Computed values

HfZrTi2O8 [#1] was studied in LAK (remark: doubtful: it includes the strain energy of another functional's geometry), where its mixing energy relative to ZrTiO4 and HfTiO4 in the Pc structure equals 0.273 meV atom⁻¹.